Computed values

Task: estimate the RPBE result for the (0001) surface of Zn<sub>3</sub>NiMgLi in P3m1.
Answer: hydrogen adsorption energy calculated with the RPBE functional -0.24 eV

Q: What does RPBE give for the (010) surface of Ti<sub>2</sub>BN in Cmcm (slab: large)?
A: The hydrogen adsorption energy calculated with the RPBE functional is -0.55 eV.

Q: What does RPBE give for the (001) surface of TiMoC in P4/nmm (slab: large)?
A: The hydrogen adsorption energy calculated with the RPBE functional is -0.66 eV, the sulfur adsorption energy calculated with the RPBE functional is -3.00 eV and the difference in energy of adsorption (H minus S) at the GGA-RPBE level is 2.34 eV.

Q: What does RPBE give for the (10-10) surface of Ti<sub>9</sub>GeAs<sub>8</sub> in P-6m2?
A: The hydrogen adsorption energy calculated with the RPBE functional is -0.37 eV.

Task: estimate the RPBE result for the (101) surface of NiZrSi in Pnma (slab: large).
Answer: hydrogen adsorption energy calculated with the RPBE functional -0.79 eV

Task: estimate the RPBE result for the (20-1) surface of molybdenum diarsenide in C2/m.
Answer: hydrogen adsorption energy calculated with the RPBE functional 0.13 eV, energy of adsorption of OH (GGA-RPBE) 0.60 eV and energy of adsorption of H minus that of OH using the Hammer–Hansen–Nørskov revised PBE (RPBE) functional -0.47 eV

Task: estimate the RPBE result for the (010) surface of Ga<sub>9</sub>Ni<sub>6</sub>Co<sub>2</sub>LiAs<sub>2</sub> in P2/m (remark: relaxed again to a volume 8% larger than its try's).
Answer: hydrogen adsorption energy calculated with the RPBE functional -0.33 eV, energy of adsorption of OH (GGA-RPBE) -0.24 eV and energy of adsorption of H minus that of OH using the Hammer–Hansen–Nørskov revised PBE (RPBE) functional -0.09 eV

Task: estimate the RPBE result for the (111) surface of GaZn<sub>3</sub>Ir<sub>2</sub>Li<sub>2</sub> in Pn-3m.
Answer: hydrogen adsorption energy calculated with the RPBE functional -0.38 eV, energy of adsorption of OH (GGA-RPBE) -0.75 eV and energy of adsorption of H minus that of OH using the Hammer–Hansen–Nørskov revised PBE (RPBE) functional 0.37 eV

Q: What does RPBE give for the (001) surface of Zr8Ge8Sb2AsTe5 in P4mm?
A: The hydrogen adsorption energy calculated with the RPBE functional is -0.26 eV.

Task: estimate the RPBE result for the (110) surface of B2 PdMg (slab: large).
Answer: hydrogen adsorption energy calculated with the RPBE functional -0.22 eV, energy of adsorption of CO (GGA-RPBE) -0.76 eV and energy of adsorption of H minus that of CO using the Hammer–Hansen–Nørskov revised PBE (RPBE) functional 0.53 eV

Task: estimate the RPBE result for the (0001) surface of Fe2Co3NiCuTe in R-3m (slab: large).
Answer: hydrogen adsorption energy calculated with the RPBE functional 0.66 eV, energy of adsorption of CO (GGA-RPBE) -0.01 eV and energy of adsorption of H minus that of CO using the Hammer–Hansen–Nørskov revised PBE (RPBE) functional 0.67 eV

Task: estimate the RPBE result for ReMo<sub>5</sub>SbTe<sub>7</sub> in P1 (slab: large).
Answer: hydrogen adsorption energy calculated with the RPBE functional -0.27 eV, chlorine adsorption energy calculated with the RPBE functional -0.89 eV and difference in energy of adsorption (H minus Cl) at the GGA-RPBE level 0.62 eV

Q: What does RPBE give for the (001) surface of Cu<sub>11</sub>As in P4/mmm?
A: The hydrogen adsorption energy calculated with the RPBE functional is 0.05 eV, the energy of adsorption of CH<sub>3</sub> (GGA-RPBE) is 1.21 eV and the energy of adsorption of H minus that of CH<sub>3</sub> using the Hammer–Hansen–Nørskov revised PBE (RPBE) functional is -1.16 eV.

Task: estimate the RPBE result for the (100) surface of OsRe<sub>16</sub>MoAs<sub>42</sub> in Cm.
Answer: hydrogen adsorption energy calculated with the RPBE functional -0.14 eV

Task: estimate the RPBE result for the (110) surface of CoTe<sub>3</sub> in Pnnm (slab: large).
Answer: hydrogen adsorption energy calculated with the RPBE functional 0.05 eV

Task: estimate the RPBE result for the (112) surface of Cu<sub>3</sub>SbTe<sub>4</sub> in I-42m (slab: large) (remark: relaxed again to a volume 9% larger than its try's).
Answer: hydrogen adsorption energy calculated with the RPBE functional -0.12 eV, energy of adsorption of CO (GGA-RPBE) -0.54 eV and energy of adsorption of H minus that of CO using the Hammer–Hansen–Nørskov revised PBE (RPBE) functional 0.42 eV

Q: What does RPBE give for the (0001) surface of Ta2Au2N in P-3m1 (slab: large)?
A: The hydrogen adsorption energy calculated with the RPBE functional is 0.20 eV, the energy of adsorption of OH (GGA-RPBE) is 0.68 eV and the energy of adsorption of H minus that of OH using the Hammer–Hansen–Nørskov revised PBE (RPBE) functional is -0.49 eV.

Task: estimate the RPBE result for the (010) surface of Sn<sub>2</sub>MnVSb<sub>2</sub> in F222.
Answer: hydrogen adsorption energy calculated with the RPBE functional -0.13 eV

Q: What does RPBE give for the (001) surface of RhCu<sub>2</sub>SiS<sub>4</sub> in I-42m?
A: The hydrogen adsorption energy calculated with the RPBE functional is -0.19 eV.

Q: What does RPBE give for the (101) surface of FeCo<sub>2</sub>N<sub>3</sub> in Imm2?
A: The hydrogen adsorption energy calculated with the RPBE functional is -0.55 eV, the energy of adsorption of OH (GGA-RPBE) is 0.21 eV and the energy of adsorption of H minus that of OH using the Hammer–Hansen–Nørskov revised PBE (RPBE) functional is -0.76 eV.

Task: estimate the RPBE result for ZrSc<sub>4</sub>N<sub>5</sub> in I4/m (slab: large).
Answer: hydrogen adsorption energy calculated with the RPBE functional 0.43 eV

Q: What does RPBE give for the (100) surface of CrAuTe<sub>4</sub> in P2<sub>1</sub>/c (slab: large)?
A: The hydrogen adsorption energy calculated with the RPBE functional is 0.33 eV, the energy of adsorption of CO (GGA-RPBE) is -0.70 eV and the energy of adsorption of H minus that of CO using the Hammer–Hansen–Nørskov revised PBE (RPBE) functional is 1.03 eV.

Q: What does RPBE give for the (112) surface of PtCu2Ag5 in P4/mmm (slab: large)?
A: The hydrogen adsorption energy calculated with the RPBE functional is -0.22 eV, the sulfur adsorption energy calculated with the RPBE functional is -0.85 eV and the difference in energy of adsorption (H minus S) at the GGA-RPBE level is 0.63 eV.

Q: What does RPBE give for the (001) surface of Cu5ZnGa2 in Pmm2 (slab: large) (remark: relaxed again to a volume 8% larger than its try's)?
A: The hydrogen adsorption energy calculated with the RPBE functional is -0.12 eV, the energy of adsorption of CH<sub>3</sub> (GGA-RPBE) is 1.00 eV and the energy of adsorption of H minus that of CH<sub>3</sub> using the Hammer–Hansen–Nørskov revised PBE (RPBE) functional is -1.12 eV.

Q: What does RPBE give for the (301) surface of Pd4Pt4Bi in I4/mmm?
A: The hydrogen adsorption energy calculated with the RPBE functional is -0.55 eV, the energy of adsorption of CO (GGA-RPBE) is -1.68 eV and the energy of adsorption of H minus that of CO using the Hammer–Hansen–Nørskov revised PBE (RPBE) functional is 1.13 eV.

Task: estimate the RPBE result for the (1-10) surface of Nb3V7O20 in Cm.
Answer: hydrogen adsorption energy calculated with the RPBE functional -0.17 eV

Q: What does RPBE give for the (110) surface of full-Heusler AlFeCo<sub>2</sub>?
A: The hydrogen adsorption energy calculated with the RPBE functional is -0.65 eV, the nitrogen adsorption energy calculated with the RPBE functional is -0.57 eV and the difference in energy of adsorption (H minus N) at the GGA-RPBE level is -0.08 eV.

Q: What does RPBE give for the (10-10) surface of InCu<sub>3</sub> in P6<sub>3</sub>/mmc (slab: large) (remark: relaxed again to a volume 8% larger than its try's)?
A: The hydrogen adsorption energy calculated with the RPBE functional is -0.02 eV, the energy of adsorption of CH<sub>3</sub> (GGA-RPBE) is 1.21 eV and the energy of adsorption of H minus that of CH<sub>3</sub> using the Hammer–Hansen–Nørskov revised PBE (RPBE) functional is -1.24 eV.

Q: What does RPBE give for the (110) surface of NiMgTe in F-43m?
A: The hydrogen adsorption energy calculated with the RPBE functional is -0.49 eV.

Task: estimate the RPBE result for the (011) surface of IrN<sub>3</sub>F<sub>3</sub> in P2<sub>1</sub>2<sub>1</sub>2<sub>1</sub> (remark: relaxed again to a b axis 10% longer than its try's).
Answer: hydrogen adsorption energy calculated with the RPBE functional -0.74 eV

Q: What does RPBE give for La2BiSb in P4/mmm (slab: large)?
A: The hydrogen adsorption energy calculated with the RPBE functional is 0.71 eV, the energy of adsorption of CO (GGA-RPBE) is -0.33 eV and the energy of adsorption of H minus that of CO using the Hammer–Hansen–Nørskov revised PBE (RPBE) functional is 1.04 eV.

Task: estimate the RPBE result for the (110) surface of AlCu<sub>4</sub>Ho in Cmmm.
Answer: hydrogen adsorption energy calculated with the RPBE functional -0.72 eV